DFT results

crystal  space group  functional  result
YScAu  Pnma, no. 62  r2SCAN  mean Bader basin volume (Y) 17.7 Å³; mean Bader basin volume (Sc) 13.0 Å³; mean Bader basin volume (Au) 40.5 Å³
P₄N₄F₈  P2₁/c, no. 14  r²SCAN+rVV10  mean Bader basin volume (P) 3.0 Å³; mean Bader basin volume (N) 18.9 Å³; mean Bader basin volume (F) 15.5 Å³
Sc₃PtAuIn₃  P6̄, no. 174  r2SCAN  mean Bader basin volume (Sc) 11.4 Å³; mean Bader basin volume (Pt) 26.6 Å³; mean Bader basin volume (Au) 27.2 Å³; mean Bader basin volume (In) 25.8 Å³
Y₃MgSc₃S₈  R3̄m, no. 166  r2SCAN  mean Bader basin volume (Y) 14.7 Å³; mean Bader basin volume (Mg) 5.5 Å³; mean Bader basin volume (Sc) 10.8 Å³; mean Bader basin volume (S) 27.9 Å³